## chalcopyrite ZnGeP2 (space group I-42d)
an optimally tuned hybrid (PBE-based, with a spin-orbit correction) results
theoretical band gap indirectness (E_dir − E_g) from the optimally tuned hybrid: 0.16 eV

## CaAl₂O₄ (space group P2₁/m)
an optimally tuned hybrid (PBE-based) results
theoretical band gap indirectness (E_dir − E_g) from the optimally tuned hybrid: 0.00 eV
tuned short-range Fock exchange fraction α: 33.6 %
Wannier spread Ω of the orbital used for tuning: 0.96 Å²

## In₂AlN₃ (space group Cmc2₁)
an optimally tuned hybrid (PBE-based, with a spin-orbit correction) results
theoretical band gap indirectness (E_dir − E_g) from the optimally tuned hybrid: 0.00 eV

## CsSO₂F (space group P2₁/m)
an optimally tuned hybrid (PBE-based, with a spin-orbit correction) results
theoretical band gap indirectness (E_dir − E_g) from the optimally tuned hybrid: 0.00 eV

## ilmenite-type LiNbO₃ (space group R-3)
an optimally tuned hybrid (PBE-based, with a spin-orbit correction) results
theoretical band gap indirectness (E_dir − E_g) from the optimally tuned hybrid: 0.00 eV

## CaO3 (space group Aea2)
an optimally tuned hybrid (PBE-based) results
theoretical band gap indirectness (E_dir − E_g) from the optimally tuned hybrid: 0.00 eV
tuned short-range Fock exchange fraction α: 41.1 %
Wannier spread Ω of the orbital used for tuning: 2.23 Å²